Computed values

* Ba2Rh2Si5Ge (No. 38): BEEF-vdW calculated energy band gap 0.00 eV
* MgCd2Be2Te5 (No. 119): HSE calculated energy band gap 2.46 eV
* Mg3Y6Al2In (No. 71), shear strain of +4.5% between the [010] and [001] directions: HSE calculated energy band gap 0.00 eV
* Hf2CS MAX phase (No. 194): HSE calculated energy band gap 0.00 eV
* Sn3Sb2 (No. 164): LDA calculated energy band gap 0.00 eV; vs experiment: Sn3Sb2 (phase not stated): band gap = 0 eV (a metal, no gap)
* CdHgTe2 (No. 115), superlattice, 2/2 stacking: GW (G₀W₀@r²SCAN) calculated energy band gap 0.50 eV
* Au3TlTiS4 (P-43m): DSH calculated energy band gap 2.06 eV
* Cs3TaO8 (No. 121): WC calculated energy band gap 3.14 eV
* CsRbAu2Cl2F4 (No. 8): r²SCAN calculated energy band gap 1.52 eV
* KRbLaBiSe4 (P2/m): r²SCAN+SOC calculated energy band gap 1.65 eV
* TiAlC2 (No. 123), same cell size and shape as HfAlC2: r²SCAN-L calculated energy band gap 0.00 eV
* La2Mn2O3Te2 (No. 139), (100) biaxial strain, ε = -2.4%: HSE calculated energy band gap 2.13 eV
* Rb2CdF2I2 (No. 139), (001) biaxial strain, ε = -0.5%: rev-vdW-DF2 calculated energy band gap 2.23 eV
* MoSi2-type FeAl2: LDA calculated energy band gap 0.00 eV
* HfSnPtSe6 (R3), +1.2% biaxial strain in the (0001) plane: HSE06+D3(BJ) calculated energy band gap 0.92 eV
* RhSn (P213): HSE03 calculated energy band gap 0.00 eV
* GaAl3As3Sb (No. 38): HSE calculated energy band gap 0.88 eV
* Y3CuSnS7 (No. 173), (0001) biaxial strain, ε = +3%: HSE calculated energy band gap 2.86 eV
* Mg4Bi2O (No. 139): MS-PBEl calculated energy band gap 0.00 eV
* MnCo2CuN (P4/mmm): LDA calculated energy band gap 0.00 eV
* ScAs3Se4Te2 (No. 8): MS0 calculated energy band gap 0.56 eV
* Cs2ScGaTe4 (No. 5): HSE calculated energy band gap 2.65 eV
* RuAl4 (No. 187): HSE calculated energy band gap 0.00 eV
* RbBe2F5 (No. 5), shear strain of +1.5% between the [010] and [100] directions: HSE calculated energy band gap 9.61 eV
* orthorhombic BaSi2 (Pnma), +1.6% biaxial strain in the (010) plane: evGW@r²SCAN calculated energy band gap 1.62 eV; vs experiment: unstrained BaSi2 (orthorhombic BaSi2 type, Pnma): band gap = 1.3 eV (300 K, indirect)
* CaZnTe2 (P-31m): r²SCAN+SOC calculated energy band gap 0.00 eV
* Ga5As2Sb3 (No. 44): HSE calculated energy band gap 0.61 eV
* SrYAg2 (P4/mmm), on the lattice of SrCaAg2: PBEsol+SOC calculated energy band gap 0.00 eV
* VW (No. 221): SOGGA11 calculated energy band gap 0.00 eV
* Cs3RbS2 (No. 115): r²SCAN calculated energy band gap 2.24 eV
* NiAlSn (No. 216): HSE calculated energy band gap 0.00 eV
* TaNi (No. 123): optB88-vdW calculated energy band gap 0.00 eV